First-principles data

When Nb12VSn3 (Pmmm) is calculated with r2SCAN meta-GGA, the field gradient Vzz (V) is -0.49 ×10²¹ V/m², the field gradient's asymmetry (V) is 0.54, the quadrupole coupling size (V) is 0.620 MHz and the highest NQR line (V) is 0.129 MHz. We ran r2SCAN+rVV10 on Ge2SiF8 (C2/m, monoclinic) and found that its field gradient Vzz (Ge) is -17.9 ×10²¹ V/m², its field gradient's asymmetry (Ge) is 0.12, its quadrupole coupling size (Ge) is 84.7 MHz, its highest NQR line (Ge) is 14.1 MHz, its field gradient Vzz (Si) is -1.01 ×10²¹ V/m² and its field gradient's asymmetry (Si) is 0.13.